First-principles data

Within DD-r2SCAN, a boron substitutional on carbon adjacent to a boron substitutional on carbon (BC–BC) in 4H-silicon carbide (P6_3mc) (lowest-energy configuration for each charge state) (remark: not checked against measurements) is found to have a minimum principal component of the elastic dipole tensor for q = 0 (positive = expansive) of -6.2 eV, an intermediate eigenvalue of the elastic dipole tensor in charge state 0 (positive for lattice expansion) of 21.7 eV and a maximum eigenvalue of the elastic dipole tensor Pij for q = 0 (positive = expansive) of 23.0 eV.